Calculated properties

Within DD-RSH-CAM, Ir on In's site in InAl3As4 (space group P-43m) (an ordered alloy) is found to have an emission width at 300 K (electron capture at charge 0) of 0.28 eV.
Within DD-r2SCAN, a Ru-for-In substitution (Ru_In) in bixbyite diindium trioxide (on In bonded to 6 O at 2.18 Å on average, magnetization 2 μB per cell at charge +1 and 1 μB per cell at charge 0) is found to have a mass-weighted displacement ΔQ between the charge states (+1/0) of 1.40 amu^½ Å and a largest displacement of an atom between the charge states (+1/0) of 0.13 Å.
monoclinic Hf0.25Zr0.75O2, space group P21/c, doped with yttrium (6.25% of cation sites) and containing 1.56% compensating oxygen vacancies (fully relaxed Zr23Hf7Y2O63 supercell, one special quasi-random structure) was studied in DFT (PBEsol), where its shortest edge of the pseudocubic cell equals 5.155 Å, its middle edge of the pseudocubic cell equals 5.207 Å and its longest edge of the pseudocubic cell equals 5.315 Å.
Sc on Ga's site next to interstitial H in wurtzite GaN (space group P63mc) (charge -1, atom: Ga with 1 H at 1.85 Å and 4 N at 1.95 to 2.02 Å, 1.9 Å from the defect) was studied in r2SCAN ΔSCF (remark: such values missed their lab check, which had only other elements), where its core-level Ga 2p binding-energy shift (relative to the perfect crystal) equals -0.71 eV, its initial-state part of the Ga 2p shift (relative to the perfect crystal) equals -0.68 eV and its final-state (screening) part of the Ga 2p shift (relative to the perfect crystal) equals -0.03 eV.
Within transition-state theory with Eckart tunneling on PBE0-D3(BJ)//ωB97X-D3(BJ), the gas-phase protolysis SiF4 + CH3SH → SiF3SCH3 + HF (remark: the same calculation in ωB97M-V missed its lab check on rates) is found to have a log10 of the rate constant in cm³ molecule⁻¹ s⁻¹ (100 °C, high-pressure limit) of -32.9, a log10 of the rate constant in cm³ molecule⁻¹ s⁻¹ (200 °C, high-pressure limit) of -28.9, a log10 of the rate constant in cm³ molecule⁻¹ s⁻¹ (300 °C, high-pressure limit) of -26.2 and a log10 of the rate constant in cm³ molecule⁻¹ s⁻¹ (400 °C, high-pressure limit) of -24.3.
Within rev-vdW-DF2//r2SCAN+rVV10, the ligand transfer F* + AlCl(CH3)2 → Cl* + AlF(CH3)2, which hands Cl to a top Al atom (originally bonded to 5 F; already with 1 Cl in place of as many F) on five-coordinate site of α-AlF3(01-12) (surface unit cell of 1.92 nm²) (remark: not checked against measurements) is found to have an energy of the most strongly bound state found (relative to the separated reactants) of -2.37 eV.
Within rev-vdW-DF2, an ordered monolayer of the alcohol C10H5F17O (R-OH → RO* + ½ H2, R = 1H,1H,2H,2H-perfluorodecyl) on bare Pt(111) surface (grafting density 3.75 molecules/nm², 1 per simulation cell) (remark: this kind of calculation missed its lab check) is found to have a monolayer thickness (from the uncoated surface's top atom to the molecules', not counting H) of 13.9 Å.
Within transition-state theory on r2SCAN+rVV10, one Ne atom in amorphous InGaZnO4 (at one cell's bottleneck, in a ring of 2 Ga, 2 In, 1 Zn and 5 O atoms, centred 1.46 Å from the nearest atom of the undisturbed glass, closest contact Ne to O 2.22 Å) (remark: not checked against measurements; a learned potential made the glass; bonds of the glass change; the top is approximate, as no saddle converged; uncertain by an order of magnitude or more; a real film may be far more permeable) is found to have a log10 of the permeability in mol/(m s Pa) (that cell's, dilute gas, 25 °C) of -55.4, a log10 of the permeability in mol/(m s Pa) (that cell's, dilute gas, 200 °C) of -40.1 and a log10 of the permeability in mol/(m s Pa) (that cell's, dilute gas, 400 °C) of -32.4.
CH3N(CH3)CH2CH2N adsorbed on Al-terminated Ni2Al3(10-11) was studied in rev-vdW-DF2, where its net Bader charge on the adsorbate equals -1.78 e, its work function change on adsorption (one adsorbate per 1.21 nm²) equals -0.87 eV and its highest harmonic wavenumber of the adsorbate equals 3024 cm-1.
Within RPBE on rescaled rev-vdW-DF2 geometries, Ga in place of one Sc atom in the top plane of the Sc-terminated ScSi(010) surface (axes c < a < b) (remark: the same calculation in rev-vdW-DF2 missed its lab check on pure metals; run without spin, though it may be magnetic; reference state: run without spin, though it may be magnetic) is found to have a segregation energy (from the like site 4.8 Å deep, negative if this site is favored) of -1.05 eV.
Within PBEsol ΔSCF on r2SCAN+rVV10 geometries, an F atom (bonded to 2 Hf of the surface) of reacted ClF3 (split into ClF2 (on Hf) and F (on Hf)) on a-HfO2 with F coverage of 6.7 nm⁻² (adsorbate coverage of 0.84 per nm²) (remark: not checked against measurements; one small patch, and a learned potential made the glass; the surface is metastable, as it has a lower form; other products may be lower) is found to have a core-level F 1s binding-energy shift (relative to F bonded to Cl in gaseous ClF3, a mean over 3 such atoms) of -3.20 eV.
gaseous MnCp(CO)(N2) (name: carbonyl(cyclopentadienyl)(dinitrogen)manganese) was studied in G0W0@ωB97X-D3(BJ)//ωB97X-D3(BJ) (remark: not checked against measurements; a ground state's spin is unsure), where its binding energy of occupied level 25 (counted from the highest, with levels of like energy grouped) equals 33.5 eV and its binding energy of occupied level 26 (counted from the highest, with levels of like energy grouped) equals 34.7 eV.
A Ga atom (with a share of the trapped electrons; neighbours O at 1.87, 1.92 and 1.95 Å; nearest metal Ga at 2.49 Å; 3.81 Å from the defect) at interstitial H (charge -1; as a hydroxyl; nearest metals Ga at 2.4 Å, In at 2.6 Å, Ga at 2.7 Å, Ga at 2.8 Å and Ga at 3.1 Å) in In-Ga-O in the amorphous phase (In:Ga at. ratio 1:2) was studied in LAK on r2SCAN geometries (remark: such values missed their lab check; a learned potential made the glass; metals trap two of the electrons, and in HSE06 such forms are almost never as stable as charge +1; includes a lasting rearrangement of the glass), where its quadrupole coupling C_Q of ⁷¹Ga equals -32.5 MHz and its field-gradient asymmetry η equals 0.40.
Within PBE0-D3(BJ) on r2SCAN+rVV10 geometries, the reaction La-O + H2O → La-OH + H-O of one molecule with one La-O bond in La2O3 in the amorphous state (lowest-lying among such bonds considered) (remark: barely checked against measurements; a learned potential made the glass; probably about 0.2 eV too low, to judge by coupled cluster on molecules; the search is unsure in glasses with a metal; the molecule may have easier ways to react; the attacked bond doesn't fully break) is found to have a transition-state energy (relative to the free gas and the empty glass) of -1.41 eV.
gaseous PdCp2 (name: bis(cyclopentadienyl)palladium) was studied in PBE0-D3(BJ)//ωB97X-D3(BJ) (remark: not checked against measurements; lacks the spin-orbit correction), where its anion vertical detachment energy (the anion is rearranged) equals 2.01 eV.
Ca on Al's site in InAl7N8 (space group Cm) (an ordered alloy, on the 2a site with 4 N neighbours at a mean 1.91 Å) was studied in hybrid DFT (HSE06) (remark: a further charge may be stable; not checked against measurements), where its highest stable charge equals 1 e.
Within LDA on r2SCAN+rVV10 geometries, a Pca2_1 Hf0.5Zr0.5O2(111) ferroelectric capacitor with Rh(111) electrodes under short-circuit boundary conditions (6 cation planes thick, ordered alloy, fcc Rh strained to fit the film, abrupt single-domain model, polarization counted from cubic fluorite, with 1/2 H added for each outermost cation at its top interface, polarized toward the top interface) (remark: not checked against measurements) is found to have an out-of-plane electric field in the film (negative if it opposes the polarization) of 0.5 MV/cm.
A defect pair of H at an interstitial site and a missing P atom (H_i–v_P) in zinc-blende gallium monophosphide (space group F-43m, cubic) (charge -1, spin 1/2, about Cs symmetry, nucleus: P with 4 Ga at 2.35 to 2.42 Å, 5.78 Å from the atom with the most spin, mean of 2 alike) was studied in PBEsol on HSE06 geometries (remark: the isotropic part lacks core polarization; in a test radical the isotropic part was over 25% off the all-electron value), where its isotropic ³¹P hyperfine coupling a equals 73.4 MHz and its axial ³¹P hyperfine coupling b (A∥ = a + 2b) equals 10.2 MHz.
the reaction Mo(C6H6)2* → Mo(C6H6)* + C6H6* on Mo(321) precovered with 10.8 NH per nm² (1.67 nm² cell) was studied in harmonic transition-state theory on r2SCAN+rVV10//rev-vdW-DF2 (remark: the same calculation in rev-vdW-DF2 missed its lab check on clean surfaces' barriers; an adsorbed state may be short-lived; it may split as it lands; a lower path may have been missed; may be too fast, as any rise to the separated fragments isn't counted), where its log10 of the forward rate constant in s⁻¹ (200 °C) equals 0.4, its log10 of the forward rate constant in s⁻¹ (300 °C) equals 2.4 and its log10 of the forward rate constant in s⁻¹ (400 °C) equals 3.8.
the reaction Mo(NH2)(PF3)* → Mo(NH)(PF3)* + H* on Mo/N-terminated β-Mo2N(001) was studied in optB88-vdW//rev-vdW-DF2 (remark: this method puts whole depositions too far uphill), where its reaction energy (each species adsorbed separately) equals -0.01 eV.
A defect pair of a Zn-for-Ga substitution and a Sn-for-Ga substitution (Zn_Ga–Sn_Ga) in beta-gallium sesquioxide (space group C2/m, monoclinic) (charge +1, spin 1/2, on the Ga site with 4 O at a mean 1.84 Å and the Ga site with 6 O at a mean 2.00 Å, about Cs symmetry, nucleus: Ga with 6 O at 1.88 to 2.10 Å, 4.36 Å from the atom with the most spin, mean of 2 alike) was studied in hybrid DFT (HSE06) (remark: the isotropic part lacks core polarization), where its principal ⁶⁹Ga hyperfine value (smallest in size) equals -3.02 MHz, its principal ⁶⁹Ga hyperfine value (middle in size) equals -3.76 MHz and its principal ⁶⁹Ga hyperfine value (largest in size) equals -3.97 MHz.
aqueous Ge–Ge hydrolysis of the germanium model cluster Ge(GeH3)(OH)F–GeH3 (in pure water, 3 extra waters treated explicitly, direct reaction without adduct formation, not the most favorable pathway found) was studied in ωB97M-V/SMD//B3LYP-D4 (remark: this method missed its lab check; ωB97M-V's barriers for Ge and SiGe are far above those from measured etch rates), where its Gibbs energy barrier at 25 °C (largest rise from the reactants or any minimum reached first) equals 144.4 kJ/mol.
decomposition of SiH3CH3* to CH3* + SiH3* on C54-structured TiSi2(111) with Si termination and a precoverage of 4.4 CH3CH(CH3)O/nm² (1.36 nm² surface supercell) was studied in harmonic transition-state theory on optB88-vdW//rev-vdW-DF2 (remark: the same calculation in rev-vdW-DF2 missed its lab check on clean surfaces' barriers; the surface itself rearranges; the layer rearranges into a lower form than its reference; an adsorbed state may be short-lived; the layer has a lower arrangement that the search missed; counts from the reactant's rearranged layer; the top may be too high, as its layer is in a higher form than the reactant's; the search may have missed a lower arrangement of the layer), where its log10 of the forward rate constant in s⁻¹ (200 °C) equals -12.0, its log10 of the forward rate constant in s⁻¹ (300 °C) equals -8.3 and its log10 of the forward rate constant in s⁻¹ (400 °C) equals -5.7.
Within r2SCAN+rVV10, a Ge dangling bond (backed by two Si and one Ge) near the interface of SiO2 on relaxed Si0.25Ge0.75(001) (0.9 Å into the Si0.25Ge0.75 from interface 1, total charge 0, reaction: Ge-H + H′2 → Ge-H′ + HH′) (remark: one path at one site in one model; the same calculation in HSE06 missed its lab check) is found to have an energy of the initial state relative to the neutral passivated site alone and H2 in the gas of -0.10 eV and an energy of the transition state relative to the neutral passivated site alone and H2 in the gas of 2.88 eV.